{"formula": "3C-CSi", "sg": "F-43m, #216", "case": "O_C-C_Si, 3C polytype, charge +1, spin 1/2, about C3v symmetry, nucleus: C with 4 Si at 1.88 to 1.89 Å, 5.13 Å from the atom with the most spin", "xc": "PBEsol on HSE06 geometries", "isotropic ¹³C hyperfine coupling a [MHz]": 12.7, "axial ¹³C hyperfine coupling b (A∥ = a + 2b) [MHz]": 0.16, "net spin on the atom (in its Voronoi cell) [electrons]": 0.003}
{"formula": "α-quartz O2Si", "sg": "P3221, #154", "case": "Li_i-Ga_Si, charge +1, spin 1/2, about C1 symmetry, nucleus: O with 1 Si at 1.61 Å, 1 Ga at 1.81 Å and 1 Li at 1.94 Å, 3.02 Å from the atom with the most spin", "xc": "HSE", "remark": "HSE06, which gave the structure, may spread the hole too far", "principal ¹⁷O hyperfine value (smallest in size) [MHz]": 3.18, "principal ¹⁷O hyperfine value (middle in size) [MHz]": 3.23, "principal ¹⁷O hyperfine value (largest in size) [MHz]": -9.53, "core-polarization part of the isotropic ¹⁷O hyperfine coupling [MHz]": 3.35}
{"formula": "HfC", "sg": "Fm-3m", "case": "Ge on C's site", "xc": "PBEsol on r²SCAN geometries", "remark": "not checked against measurements", "solution energy (against bulk Ge and diamond) [eV]": 3.19}
{"formula": "diamond cubic Si", "sg": "Fd-3m, #227", "case": "Na_i-Pt_Si, charge 0, spin 1/2, about C1 symmetry, nucleus: Si with 4 Si at 2.35 to 2.36 Å, 5.93 Å from the atom with the most spin", "xc": "r²SCAN on HSE06 geometries", "remark": "the ground state is unsure", "net spin on the atom (in its Voronoi cell) [electrons]": 0.029}
{"formula": "CuAu-type In0.5Ga0.5As", "case": "Cd_Ga defect, ordered alloy, ground-state structure in each charge state", "xc": "r²SCAN", "remark": "not checked against measurements", "relaxation volume (charge -1, Fermi level at the valence band top) [Å³]": 9.8, "relaxation volume (charge -1, Fermi level at the conduction band bottom) [Å³]": -5.5, "slope of the formation energy with tensile biaxial strain in the (001) plane (charge -1, Fermi level at the valence band top) [meV/%]": -21, "slope of the formation energy with tensile strain under uniaxial stress along [100] of the tetragonal cell (charge -1, Fermi level at the valence band top) [meV/%]": -10}
{"formula": "gas-phase proton-transfer reaction GeCl4 + HBr → GeBrCl3 + HCl", "xc": "ωB97X-D3(BJ)", "Ge-Cl distance (reacting bond in the first reactant) [Å]": 2.11, "Ge-Cl Mayer bond order (reacting bond in the first reactant)": 1.12, "Hirshfeld charge on the Ge in the first reactant [e]": 0.42, "H-Br distance (reacting bond in the second reactant) [Å]": 1.42, "H-Br Mayer bond order (reacting bond in the second reactant)": 0.99}
{"formula": "O vacancy with 2 N replacing 2 neighboring O near the a-SiO2/a-InGaZnO4 interface (model 2)", "case": "z = 0.5 Å into amorphous InGaZnO4, with z = 0 at interface 2", "xc": "HSE", "remark": "one site in one model; a metastable level; involves a charge at which two N have bonded as N2 or its anion; a nearby site is lower; a lower state of another sort isn't counted; the defect moves or rebonds away from this site; includes a wider rearrangement of the stack; an unsure charge correction; this method missed its lab check", "transition level above valence band of amorphous InGaZnO4 (+4/+3) [eV]": 1.48}
{"formula": "Ir(111) with one fcc-bound O atom per four top-layer Ir atoms (2×2 periodicity)", "case": "Cl atom (bonded to W; Cl-W 2.26 Å) of intact adsorbed WOCl4, surface coverage 0.98 nm⁻²", "xc": "RPBE ΔSCF on r²SCAN+rVV10 geometries", "remark": "not checked against measurements; partly dissociated, with a bond stretched by over 18%; at best metastable, as a reacted form is lower; a bond of the surface opens", "core-level Cl 2p3/2 binding-energy shift (relative to Cl bonded to W in gaseous WOCl4, after adding the adsorbate-free surface's work function) [eV]": -2.17}
{"formula": "zinc-blende CdTe", "sg": "F-43m, #216", "case": "S_Te defect, dopant-favourable growth limit, (Δμ_S, Δμ_Te) = (-1.57, -1.03) eV with respect to the elements", "xc": "r²SCAN+rVV10 with HSE06 band edges", "remark": "not checked against measurements", "formation energy with Fermi level at valence band top (charge 0) [eV]": 0.23, "formation energy with Fermi level in mid gap [eV]": 0.23}
{"formula": "HfZrO4", "sg": "Pc", "case": "Ga on Hf's site next to W on Hf's site, polar orthorhombic phase, Hf and Zr in alternate (001) planes, charge 0, spin 1/2, about C1 symmetry, nucleus: W with 7 O at 1.89 to 2.28 Å, part of the defect and with the most spin", "xc": "DD-PBE0 on HSE06 geometries", "remark": "transition-metal guests' couplings missed their lab check; the orbital term is left out, and may be large; the isotropic part lacks core polarization", "axial ¹⁸³W hyperfine coupling b (A∥ = a + 2b) [MHz]": -35.6}
{"formula": "amorphous InGaZnO_x (In/Ga/Zn molar ratio 1/3/6)", "case": "O atom (bonded to 1 In, 1 Ga and 1 Zn; 3.11 Å from the defect) at an O vacancy with one H 2.4 Å away (charge -1; as H on metal; the missing O was bonded to 2 In, 1 Ga and 1 Zn; the metals nearest to the vacant site are In at 1.7 Å, Ga at 1.9 Å, Zn at 2.3 Å, In at 2.6 Å and Zn at 3.4 Å)", "xc": "LAK on r²SCAN geometries", "remark": "such values missed their lab check; a learned potential made the glass; it may ionize in a larger cell; metals trap two of the electrons, and in HSE06 such forms are almost never as stable as charge +1", "quadrupole coupling C_Q of ¹⁷O [MHz]": 4.55}
{"formula": "Si3Ti5", "sg": "P63/mcm, #193", "case": "C on Si's site near Si on Ti's site, single substitution at one Ti site, Wyckoff 4d", "xc": "r²SCAN", "remark": "probably only metastable against splitting into two defects", "relaxation volume (192-site supercell) [Å³]": -13.4, "distance from the defect atom to the nearest Ti atom [Å]": 2.13}
{"formula": "wurtzite GaN", "case": "V_N-Ca_Ga, charge +1, spin 1/2, about Cs symmetry, nucleus: N with 4 Ga at 1.90 to 1.97 Å, 1.9 Å from the atom with the most spin, mean of 2 alike", "xc": "PBEsol on HSE06 geometries", "isotropic ¹⁴N hyperfine coupling a [MHz]": 6.91, "axial ¹⁴N hyperfine coupling b (A∥ = a + 2b) [MHz]": 1.57, "quadrupole coupling eQVzz/h of ¹⁴N [MHz]": 0.70, "net spin on the atom (in its Voronoi cell) [electrons]": 0.032}
{"formula": "amorphous InGaZnO4 cooled from the melt at 270 K/ps", "case": "Ga atom (bonded to 4 O; 3.14 Å from the defect) at an O vacancy with one H 2.3 Å away (charge -1; as H on metal; the missing O was bonded to 2 In and 2 Zn; the metals nearest to the vacant site are Zn at 1.6 Å, In at 1.8 Å, Zn at 1.9 Å, In at 2.3 Å and Ga at 3.4 Å)", "xc": "LAK on r²SCAN geometries", "remark": "such values missed their lab check; a learned potential made the glass; it may ionize in a larger cell; metals trap two of the electrons, and in HSE06 such forms are almost never as stable as charge +1", "quadrupole coupling C_Q of ⁷¹Ga [MHz]": 20.3}
{"formula": "otherwise H-covered Ge(110)", "case": "band of the Ge-H stretch of GeH bonded to three Ge (one mode per cell) beside the reacting site before the step SiH4(g) → SiH3* + H* (at two bonded surface atoms (bare Ge and bare Ge)), 1.4 nm² cell", "xc": "rev-vdW-DF2", "harmonic wavenumber [cm-1]": 1924}
{"formula": "Hf substituting for one Mo atom at a depth of 5.2 Å in Mo(111)", "xc": "RPBE on rescaled rev-vdW-DF2 geometries", "remark": "the same calculation in rev-vdW-DF2 missed its lab check on pure metals", "substitution energy (Hf taken from solid Hf, Mo returned to solid Mo) [eV]": -0.07}
{"formula": "HCOOH* → CHOH* + O* step on the (10-15) facet of Ru precovered with 1.2 DMBD per nm²", "case": "1.69 nm² cell, dmbd: 2,3-dimethylbutadiene", "xc": "rev-vdW-DF2", "remark": "this method missed its lab check on clean surfaces' barriers", "reverse activation barrier from the separately adsorbed products [eV]": 1.51}
{"formula": "surface reaction AlHCl2* → AlHCl* + Cl* over η2-CuAl(001) (Al/Cu termination, b < c < a setting)", "xc": "harmonic transition-state theory on RPBE//rev-vdW-DF2", "log10 of the forward rate constant in s⁻¹ (200 °C)": 10.3, "log10 of the forward rate constant in s⁻¹ (300 °C)": 10.8, "log10 of the forward rate constant in s⁻¹ (400 °C)": 11.1, "log10 of the backward rate constant in s⁻¹ (300 °C, per site at unit coverages)": 8.6, "log10 of the reaction probability per collision from the gas (300 °C)": 0.0}
{"formula": "amorphous In-Ga oxide (In:Ga = 1:5)", "case": "O atom (bonded to 3 Ga at 1.87 to 1.88 Å), defect-free, quenched sample 4", "xc": "r²SCAN with semicore states", "remark": "such values missed their lab check; a learned potential made the glass", "quadrupole coupling C_Q of ¹⁷O [MHz]": 6.57}
{"formula": "OH-covered monoclinic HfO2(-111) (2.3 terminal OH nm⁻², 2.3 bridging OH nm⁻²)", "case": "band of the O-H stretch of hydrogen-bonded OH bonded to two Hf (the higher in wavenumber of 2 such; one mode per cell) at the reacting site after the step O-H* + MoOCl4 → O-MoOCl3* + HCl, simulation cell of 1.3 nm²", "xc": "GGA-PBEsol", "remark": "such values missed their lab check in r2SCAN+rVV10; other bonds also changed, which the equation doesn't show; the product may have lower forms", "harmonic wavenumber [cm-1]": 2910}
{"formula": "O-site F dopant in amorphous InGaZnO (In/Ga/Zn = 1/1/2)", "case": "where the host O atom was bonded to Zn at 1.94 and 2.00 Å, to In at 2.12 Å and to Ga at 2.14 Å", "xc": "r²SCAN", "remark": "a learned potential made the glass; not checked against measurements; one site in one model; includes a lasting rearrangement of the glass", "Fermi level, counted upwards from the conduction band minimum, at which the ion takes two electrons and parts into a neutral O vacancy and a distant ion (charge +1) [eV]": 0.48}
{"formula": "amorphous oxide of Ga and Zn in the atomic ratio 1:5", "case": "O atom (bonded to 3 Zn; 2.91 Å from the defect) at an O vacancy holding one H (charge -1; as H on metal; the missing O was bonded to 4 Zn; nearest metals Zn at 1.6 Å, Zn at 1.8 Å, Zn at 1.8 Å, Zn at 2.5 Å and Zn at 3.4 Å)", "xc": "HSE06 on r²SCAN geometries", "remark": "such values missed their lab check; a learned potential made the glass; metals trap two of the electrons, and in HSE06 such forms are almost never as stable as charge +1", "quadrupole coupling C_Q of ¹⁷O [MHz]": 4.88}
{"formula": "the gas-phase dissociative ionization e⁻ + CoCp(py) → Co(py) + Cp⁺ + 2 e⁻", "case": "py: pyridine", "xc": "ωB97M-V//ωB97X-D3(BJ)", "remark": "not checked against measurements", "thermochemical threshold energy at 0 K [eV]": 11.86}
{"formula": "zinc-blende SZn", "sg": "F-43m, #216", "case": "O_S defect", "xc": "r²SCAN", "Bader charge of the O atom (defect charge 0) [e]": -1.26}
{"formula": "GeO2/Ge(001) interface", "case": "Ge atom (bonded to 3 Ge at 2.53 to 2.62 Å; 0.0 Å from the defect's centre; 1.1 Å into the Ge from the interface) at a Ge dangling bond (backed by three Ge) (charge -1; 1.1 Å into the Ge from the interface) in a stack", "xc": "HSE06 ΔSCF", "remark": "atoms' shifts narrowly missed their lab check; one small model of the interface", "core-level Ge 2p binding-energy shift (relative to the mean line inside the Ge without the defect) [eV]": -0.92}
{"formula": "Al3Y", "sg": "P63/mmc, #194", "case": "randomly placed Y atoms on Al sites, 8% of Al sites, equivalent to 6.2 per 100 total lattice sites", "xc": "GGA-PBEsol", "density of states at the Fermi level [states/(eV atom)]": 0.48}
{"formula": "bare rutile GeO2(110)", "case": "ordered monolayer of C6H6O (R-OH → RO* + H*, R = phenyl, H* on a surface anion), 2.8 molecules per nm², 1 per cell", "xc": "rev-vdW-DF2", "remark": "this kind of calculation missed its lab check; sensitive to the slab's thickness; such tilts were far too large", "tilt of the tails from the surface normal [degrees]": 49}
{"formula": "IrO2", "sg": "P42/mnm, #136", "case": "rutile structure, uniaxial tensile stress along [110]", "xc": "r²SCAN", "Young's modulus (at small strain) [GPa]": 472}
{"formula": "the first transition state in the aqueous cleavage of the Ge-Ge bond of GeH2-Ge on an edge of a ten-atom cage cut from germanium and capped with H, as on a (100) face (a cluster model of germanium) by OH⁻", "case": "3 further explicit waters, etchant at 1 mol/L, direct path with no adduct; at this point: Ge-O forms, Ge-Ge breaks and H transfer", "xc": "B3LYP-D4/C-PCM", "Ge-Ge distance (bond to the leaving group) [Å]": 2.753, "magnitude of the imaginary frequency [cm-1]": 52, "Ge-O distance (forming bond) [Å]": 2.059, "angle between the forming bond and the bond to the leaving group [degrees]": 172}
{"formula": "gaseous PtCl4", "case": "name: platinum tetrachloride", "xc": "binary-encounter-Bethe (BEB) theory on Hartree-Fock orbitals with an ωB97M-V threshold", "remark": "not checked against measurements", "total electron-impact ionization cross section at 12 eV [Å²]": 0.0756, "total electron-impact ionization cross section at 15 eV [Å²]": 1.33}
{"formula": "CoSi", "sg": "P213, #198", "case": "free-standing 1.75 nm thick (100) film, thickness 32 atomic layers, each face terminated by Co and Si and cut 0.87 Å above the subsurface Co/Si layer, ordered O adatoms on the top face only, areal density 5.2 nm⁻²", "xc": "r²SCAN", "remark": "magnetic here, unlike the bulk, perhaps spuriously", "height of O above the film's highest atom [Å]": 0.99, "shortest distance from adsorbed O to Si [Å]": 1.72, "shortest distance from adsorbed O to Co [Å]": 1.96}
{"formula": "cristobalite-like GeSe2", "sg": "I-42d, #122", "case": "Pd_Ge defect", "xc": "r²SCAN+rVV10", "remark": "this charge state isn't settled", "distance from the Pd atom to its nearest neighbour, Se (charge +1) [Å]": 2.40, "displacement of the Pd atom from the lattice site (charge +1) [Å]": 0.25, "distance from the Pd atom to its nearest neighbour, Se (charge 0) [Å]": 2.40, "displacement of the Pd atom from the lattice site (charge 0) [Å]": 0.50}